Simulation summary

| Compound | Symmetry | System | Theory | Mean ε$_{trans}$ [%] |
|---|---|---|---|---|
| InScN$_{2}$ | P4/mmm, tetragonal | +1% uniaxial strain along [001] | LDA | -0.258 |